Calculated properties

Formula & Functional & Remark & Result \\
\hline
orthorhombic gadolinium aluminate (001)/monoclinic tantalum pentoxide (100) interface & r²SCAN+rVV10 & - & work of separation per unit area 1.42 J m⁻²; shortest nearest-neighbour distance across the interface 1.93 Å; interface dipole -1.05 eV \\
orthorhombic Zn$_2$PN$_3$(100)/hexagonal gallium nitride (10-10) interface & r²SCAN+rVV10 & - & work of separation per unit area 1.55 J m⁻²; shortest nearest-neighbour distance across the interface 1.99 Å; interface dipole -0.721 eV \\
tetragonal Na$_2$HgO$_2$(110)/cubic barium stannate (110) interface & r²SCAN+rVV10 & - & work of separation per unit area 1.09 J m⁻²; shortest nearest-neighbour distance across the interface 2.10 Å; interface dipole -1.37 eV \\
tetragonal chromium dioxide (100)/cubic titanium carbide (100) interface, lattice match 2 & r²SCAN+rVV10 & - & work of separation per unit area 1.20 J m⁻²; shortest nearest-neighbour distance across the interface 1.96 Å; work function of the film minus that of the substrate 1.84 eV \\
tetragonal tin dioxide (110)/tetragonal gold(I) bromide (001) interface & r²SCAN+rVV10 & - & work of separation per unit area 0.281 J m⁻²; shortest nearest-neighbour distance across the interface 2.90 Å; interface dipole 0.526 eV \\
orthorhombic CaPtO$_3$(010)/tetragonal tin dioxide (100) interface, lattice match 2 & r²SCAN+rVV10 & - & work of separation per unit area 1.92 J m⁻²; shortest nearest-neighbour distance across the interface 2.08 Å; interface dipole 0.607 eV \\
cubic NdPt$_2$(111)/monoclinic lanthanum oxyorthosilicate (010) interface & r²SCAN+rVV10 & this method failed a lab check: work of separation & work of separation per unit area 1.68 J m⁻² \\
P4/mmm TaRu(101) on Fm-3m TiN(100) & r²SCAN+rVV10 & - & work of separation per unit area 3.32 J m⁻²; shortest nearest-neighbour distance across the interface 2.16 Å; work function of the film minus that of the substrate 1.91 eV \\
tetragonal tungsten disilicide (001)/cubic MgAu(100) interface, lattice match 3 & r²SCAN+rVV10 & - & work of separation per unit area 2.56 J m⁻²; shortest nearest-neighbour distance across the interface 2.35 Å; work function of the film minus that of the substrate -0.234 eV \\
rhombohedral Zr$_3$O(0001)/cubic copper(111) interface, lattice match 2 & r²SCAN+rVV10 & - & work of separation per unit area 3.91 J m⁻²; shortest nearest-neighbour distance across the interface 2.59 Å; work function of the film minus that of the substrate -0.600 eV \\
tetragonal ruthenium dioxide (101)/orthorhombic magnesium tetraboride (001) interface & r²SCAN+rVV10 & this method failed a lab check: work of separation & work of separation per unit area 3.81 J m⁻² \\
orthorhombic silicon triboride (110)/trigonal hafnium disulfide (0001) interface & r²SCAN+rVV10 & - & work of separation per unit area 0.926 J m⁻²; shortest nearest-neighbour distance across the interface 1.85 Å; interface dipole -0.495 eV \\